Simulation summary

HoHO in F-43m by r²SCAN -> electron effective mass m<sub>n</sub>* (density of states) 2.3 m_0, N<sub>c</sub> at 300 K 8.7e+19 per cm³, gap to the next-higher conduction band 2.91 eV, hole effective mass 1.5 m_0, m*<sub>DOS</sub>,h 7.7 m_0, effective density of states at the valence band edge at 300 K 5.4e+20 per cm³
Zr<sub>2</sub>Ir<sub>2</sub>BiAs (zirconium iridium bismuth arsenide) in Pm, No. 6 by r²SCAN -> electron effective mass m<sub>n</sub>* (density of states) 0.098 m_0, N<sub>c</sub> at 300 K 7.7e+17 per cm³, gap to the next-higher conduction band 1.12 eV, hole effective mass 0.55 m_0, m*<sub>DOS</sub>,h 1.2 m_0, effective density of states at the valence band edge at 300 K 3.4e+19 per cm³